Simulation summary

According to r²SCAN, an O atom (bonded to 2 In and 1 Ga; 2.74 Å from the defect) at interstitial H (charge -1; as H on metal; nearest metals Zn at 1.6 Å, In at 2.0 Å, Ga at 2.9 Å, Ga at 3.1 Å and In at 3.3 Å) in underdense amorphous InGaZnO4 of density 5.24 g/cm³ (remark: such values missed their lab check; a learned potential made the glass; usually not the lowest form at this charge) has a quadrupole coupling C_Q of ¹⁷O of 5.16 MHz and a field-gradient asymmetry η of 0.39.